First-principles data

With HSE06@PBE, we obtain for the (11-20) surface of K4ZnP2 (space group R-3m) (8.4 Å film) an E_vac − E_VBM of 3.24 eV.
Calculations on the (11-20) surface of rhombohedral SnSi3 (space group R3m) (6.0 Å film, hydrogen-capped) with PBE yield an E_vac − E_VBM of 4.81 eV.